Within r2SCAN+rVV10, (1,5-cyclooctadiene)(ethylcyclopentadienyl)iridium adsorbed on bare Ir(111) (adsorbed without dissociation, 0.63/nm²) (remark: partly dissociated, with a bond stretched by over 18%) is found to have a sum of the net atomic Bader charges over the adsorbate of 0.30 e and a ΔΦ_ads of -1.45 eV. The reaction Si-O + HCl → Si-Cl + H-O of one molecule with one Si-O bond in compacted amorphous SiO2 (at one typical 1.63 Å bond of the attacked SiO4 unit, leaving O shared by 2 Si with a bond angle of 124°, molecule adjacent prior to reaction) was studied in r2SCAN+rVV10 (remark: the glass is a bond-switching model), where its q_Bader(attacked Si) equals 3.24 e, its partial charge (Bader) on the leaving O equals -1.64 e, its net Bader charge on the reacting molecule's Cl equals -0.36 e and its Bader charge of the transferred hydrogen equals 0.36 e. An O atom (neighbours Ga at 1.87 Å (which has 4 O), Zn at 1.96 Å (4 O), Zn at 1.99 Å (4 O), Ga at 2.21 Å (5 O)) in amorphous GaZnO_x (Ga/Zn = 1/5) (quenched sample no. 6, free of defects, convolved with a 1 eV broadening function, energies calibrated on the observed peak of ZnO) was studied in r2SCAN with half a core hole (remark: not checked against measurements; a learned potential made the glass), where its O K-edge absorption cross section at the 1st of 3 peaks equals 1.18 Mb, its O K-edge XANES peak height (absolute cross section, 2nd of 3 peaks) equals 0.89 Mb and its photoabsorption cross-section σ at the 3rd of 3 O K-edge peaks equals 0.42 Mb. an N vacancy with added OH near the interface of Si3N4 on the polar faces of GaN (interface 1 between GaN (Ga face, (0001)) and amorphous Si3N4, 1.2 Å into the Si3N4) was studied in TASK (remark: one site in one model; a metastable level in HSE06; the passivant doesn't stay bonded at the defect; the same calculation in HSE06 missed its lab check), where its thermodynamic charge transition level ε(+2/+1) referenced to the GaN valence band maximum equals 2.31 eV and its thermodynamic charge transition level ε(+1/0) referenced to the GaN valence band maximum equals 1.54 eV. W on Si's site in ZrSiO4 in I41/amd (in the growth that favours it most, with chemical potentials relative to the elements of -0.04 eV for W and -3.04 eV for Si) was studied in r2SCAN with HSE06 band edges (remark: an unsure finite-size correction; not checked against measurements), where its E_f(q = -4, E_F = E_VBM) equals 25.95 eV. gaseous ZnCl2(NMe3) (name: dichloro(trimethylamine)zinc) was studied in binary-encounter-Bethe (BEB) theory on G0W0 levels//ωB97X-D3(BJ) (remark: not checked against measurements), where its Maxwellian electron-impact ionization rate coefficient at T_e = 2 eV equals 4e-16 m³/s, its Maxwellian electron-impact ionization rate coefficient at T_e = 3 eV equals 3.6e-15 m³/s, its Maxwellian electron-impact ionization rate coefficient at T_e = 5 eV equals 2.5e-14 m³/s and its Maxwellian electron-impact ionization rate coefficient at T_e = 10 eV equals 1.3e-13 m³/s. Within PBEsol, a single S adatom on Au(111) (remark: not checked against measurements) is found to have an adsorption energy referenced to the isolated gas-phase atom (negative if bound) of -4.199 eV. Within HSE06, an N dangling bond (backed by two Si) with Se in place of the N near the interface of SiO2 on Si3N4 (z = 4.4 Å into amorphous Si3N4, with z = 0 at interface 1) (remark: one site in one model) is found to have a net spin moment, q = +1 of 1 μ_B, a shortest bond length of the Se atom, to Si, charge state +1 of 2.247 Å, an IAO partial charge on Se (charge state +1) of -0.21 e and a Hirshfeld spin on the main spin-bearing atom, Se, q = +1 of 0.69 μ_B. A free-standing 1.13 nm thick (111) film of Pt in Fm-3m (5 atomic layers, with 7.5 H atoms/nm² adsorbed in an ordered layer on the top face) was studied in r2SCAN on rescaled PBEsol geometries (remark: this method missed its lab check on elements' work functions), where its work function Φ averaged over both faces equals 5.69 eV. Within HSE06 on r2SCAN geometries, the recoil ejection of AlF from the surface of fluorinated α-Al2O3(1-102) with 8.2 terminal F and 8.2 bridging F per nm² (outward-normal kick to the whole AlF group, 3 Al-O and 2 Al-F bonds to the surface, Al 1.57 Å below the highest atom, 1.22 nm² cell, 0 K) (remark: not checked against measurements) is found to have an unrelaxed binding energy of AlF (cost of removal as a neutral unit, all atoms fixed) of 11.24 eV. Within r2SCAN+rVV10 on rescaled PBEsol geometries, the Co impurity on the (0001) surface of Ru in P63/mmc (unreconstructed vicinal (01-19) surface, close-packed A-type step (square microfacet), alternating A and B steps, average terrace width 10.5 Å, one Co per 8.1 Å of step length, relative to Co substituting for a surface-layer Ru atom at the terrace center) (remark: not checked against measurements; a single point with large forces left, so relaxing it would change the energy; the sites may be in unlike magnetic states; this functional magnetizes the slab; a lower electronic state may be missing) is found to have a relative energy of the solute on a step-edge Ru lattice site of -0.32 eV, a relative energy of the solute on a first-layer Ru lattice site at the base of the step of 0.12 eV, an energy of the adatom site at the step, with the extra Ru atom at its bulk chemical potential of -0.15 eV and a site energy as a terrace adatom (extra Ru atom referenced to the bulk) of 0.91 eV. Within RPBE on rescaled r2SCAN geometries, a boron interstitial in Ta2AlC in P63/mmc (kick-out configuration with B on the C site, in equilibrium with 1 bar B2H6 and 1 bar H2, provided no compound precipitates) (remark: not checked against measurements; the lowest interstitial has a host atom off its site, which may take a high barrier to reach; in the undisturbed crystal it would dissolve less, bind to vacancies more strongly and perhaps move faster) is found to have a log₁₀ c_eq (dissolved B atoms per host atom, T = 100 °C) of -7.3. the dissociation step *CCF2 → *CF2 + *C on the (100) facet of Rh was studied in harmonic transition-state theory on rev-vdW-DF2 (remark: this method missed its lab check on barriers), where its base-10 logarithm of the forward reaction rate constant in s⁻¹ at 200 °C equals 3.3, its base-10 logarithm of the forward reaction rate constant in s⁻¹ at 300 °C equals 5.1, its base-10 logarithm of the forward reaction rate constant in s⁻¹ at 400 °C equals 6.3 and its log10 of the backward rate constant in site⁻¹ s⁻¹ at 300 °C and unit coverages equals -0.8. Within r2SCAN, zinc-doped GaAlAs2 (P-4m2) containing 6.8×10²⁰ cm⁻³ of substitutional Zn_Ga (6.25% of that sublattice) (ordered alloy, periodic neutral dopants on -42m-symmetry sites, pristine r2SCAN cell) (remark: not checked against measurements) is found to have a mean NN distance d_NN of Zn of 2.447 Å, a Zn offset from the regular lattice position of 0.00 Å and an average first-shell distance around the replaced atom in the undoped lattice of 2.460 Å. the aqueous cleavage of the Si-Si bond of Si(SiH3)F2-SiH3 (a cluster model of silicon) by OH⁻ (no further explicit waters, etchant at 1 mol/L, associative path) was studied in ωB97M-V/C-PCM//B3LYP-D4 (remark: this method missed its lab check; the change with temperature is unreliable; with so few waters the barrier may be far off), where its per-bond log10 TST rate (rate in s⁻¹) for 1 M etchant at T = 80 °C equals 8.3. Within r2SCAN, substitutional indium on the ruthenium site in RuAl in Pm-3m (remark: not checked against measurements) is found to have a defect formation energy of dissolved In, chemical potentials fixed by bulk In and bulk Ru of 0.94 eV. Within DD-r2SCAN, S on O's site next to a vacancy of O in monoclinic HfO2 in P21/c (in its lowest form at each charge) (remark: its two charges lie on unlike sites or axes; not checked against measurements) is found to have a transition level ε(1+/0) measured from the VBM of 4.97 eV, a pressure derivative of the (+1/0) level position above the valence-band maximum of 0 meV/GPa and a rate of change with pressure of E_C − E_T for the (+1/0) level of 7 meV/GPa. Within r2SCAN, substitutional beryllium on the gallium site neighboring substitutional chlorine on the oxygen site in β-Ga2O3 (energetically preferred configuration in each charge state) (remark: the supercell may bias an open shell's anisotropy; not checked against measurements) is found to have a minimum principal component of the elastic dipole tensor, charge state +1, Fermi level at the valence band maximum (positive for expansion) of 1.1 eV, an intermediate principal value of the elastic dipole tensor (positive = expansive) for charge state +1, Fermi level at the VBM of 1.8 eV and a largest principal value of the elastic dipole tensor in charge state +1 with the Fermi level at the VBM (positive for lattice expansion) of 7.1 eV. An unsupported (100) film with a thickness of 0.73 nm, made of PtAl in P213 (6-atomic-layer slab, both surfaces Al/Pt-terminated and cut 0.92 Å above the next Al/Pt layer, ordered F adlayer on the top surface at 4.2 atoms/nm²) was studied in r2SCAN, where its adsorbate height h_F measured from the film's topmost atom equals 1.58 Å and its minimum distance between adsorbed F and its nearest Al neighbor equals 1.67 Å. A surface W atom (bonded to O and 10 W, and to F of the adsorbate; 1.2 Å below the adsorbate-free surface's top heavy atom; one of 3 alike) beside reacted MoF6 (split into F5Mo (on O and W) and F (on W)) on O(2×1)/W(110) with threefold-hollow adsorption at θ_O = 0.5 (areal coverage of 0.88 per square nanometer) was studied in RPBE ΔSCF on r2SCAN+rVV10 geometries (remark: its lab check passed, but had no case like this; other products may be lower), where its W 4f7/2 binding energy (referenced to the Fermi level, calibrated to one measured line) equals 31.73 eV and its W 4f7/2 relative binding energy (substrate line set to zero) equals 0.34 eV. Within r2SCAN, Ta self-diffusion along the Σ5 (210)[001] symmetric tilt grain boundary in bcc Ta (remark: this method missed its lab check) is found to have a total activation energy for diffusion along [001] of 2.39 eV, a total activation energy for diffusion along [1-20] of 2.02 eV and an activation energy in the easiest direction minus the bulk value of -1.87 eV. The A step (close-packed, with a square microfacet) on the (111) surface of Co in Fm-3m (unreconstructed, one layer high, from the vicinal (112) surface with terraces 5.7 Å wide, for the Co atom with 10 neighbours within 2.94 Å) was studied in PBEsol, where its outward relaxation perpendicular to the vicinal surface relative to the bulk-terminated position equals 0.05 Å, its mean bond strain with respect to the bulk crystal equals 0.0 %, its ε_d − E_F (occupied states only) equals -2.15 eV and its local magnetic moment equals 1.70 μ_B. Within r2SCAN ΔSCF, a W atom (bonded to 1 C at 2.03 Å, 1 O at 2.55 Å and 9 W at 2.65 to 3.19 Å; bonded to the added C; in the electrode's outer plane) at C on O's site (1.5 Å outside the electrode's outer plane) in a stack of monoclinic HfO2(010) sandwiched between W(110) electrodes with 5.6 additional O atoms/nm² (remark: atoms' shifts narrowly missed their lab check; one small model of the interface) is found to have a W 4f binding energy shift with respect to the same atom without the defect of -0.23 eV. the reaction SiF2CH3* → CH3* + SiF2* on Co/Si-terminated CoSi2(110) was studied in RPBE//rev-vdW-DF2, where its forward activation barrier from the adsorbed reactant equals 0.97 eV.